Calculated properties

* ZnIn2GeN4 (space group No. 121): an estimate of the branch point (r²SCAN) E_CNL − EV 1.51 eV